r²SCAN predicts that diffusion of fluorine along the Σ3 (111)[1-10] symmetrical tilt grain boundary in face-centered cubic iridium (remark: this method missed its lab check) has a segregation energy relative to the most stable site in bulk Ir (negative = favourable) of -0.27 eV.